1. CdCo₇O₈ (space group P3m1, no. 156): DFT-r2SCAN (remark: not the ground state) electronic density of states near the Fermi level (within about 0.4 eV) 0.377 states/eV per atom, spin polarisation in the vicinity of the Fermi level -76.51 %, maximum spin magnetic moment on a single atom 2.644 Bohr magnetons
2. Sr₄CaSnS₆ (space group C2/m, no. 12): DFT-r2SCAN crystallographic density Dx 3.657 g/cm3, average nearest-neighbor distance 2.944 Å, a-axis length 7.318 Å, b-axis length 12.63 Å, c lattice constant 7.313 Å, conventional unit-cell parameter β 109.5 deg
3. Sc₃Hf₂N₄ (space group R-3m, no. 166): DFT-r2SCAN volume 12.9 Å³ per atom
4. Pt2Ag3 (space group I4/mmm): SevenNet-0 (machine-learned potential) volume 16.9 Å³ per atom
5. Au₄B (space group R-3m, no. 166): DFT-PBEsol volume 16.0 Å³ per atom
6. Ag₈Sn₃ (space group C2/m, no. 12): DFT-r2SCAN electronic density of states near the Fermi level (within about 0.4 eV) 0.293 states/eV per atom, VRH shear modulus G 16.87 GPa, VRH-averaged elastic modulus E 47.46 GPa, Poisson's ratio (Voigt–Reuss–Hill average) 0.407, polycrystalline P-wave velocity 3.344 km s⁻¹, polycrystalline transverse sound velocity 1.324 km s⁻¹
7. SrPbZn₂O₂S₂ (space group P3m1, no. 156): DFT-HSE06 threshold energy for strong absorption (10 per micrometer) 4.020 eV, reflectivity at 589 nm 17.06 %, refractive index at 589 nm 2.407, Im(ñ) at 589 nm 0.000, refractive index at 193 nm 2.357, Im(ñ) at 193 nm 1.487
8. PbCd2SeTe2 (space group P3m1): DFT-PBEsol electron effective mass m* 0.24 m_e